Computed values

thermal ALD of rhodium on (111)-oriented rhodium by sequential exposure to (C5H5)Rh(cod) and O2, doses: 10 Pa for 2 s then 100 Pa for 10 s, with 5 s purges, cod: 1,5-cyclooctadiene by a mean-field microkinetic model on r2SCAN+rVV10//rev-vdW-DF2 (worse than guessing on published processes) (remark: this model missed its lab check; the model has no sink for the precursor's carbon, so any that stays limits growth; the slab's lower magnetic state isn't used; self-limited growth, with solid C favoured) => net Rh growth per cycle (200 °C) 0.73 atoms/nm²
4H-SiC [P63mc], silicon interstitial (Si_i), net spin 0 μB at charge +4 and 1 μB at charge +3, in a metastable form at charge +3 by DD-r2SCAN (remark: one charge is never the lowest (negative U); an unsure charge correction) => mass-weighted displacement ΔQ between the charge states (+4/+3) 0.72 amu^½ Å, largest displacement of an atom between the charge states (+4/+3) 0.07 Å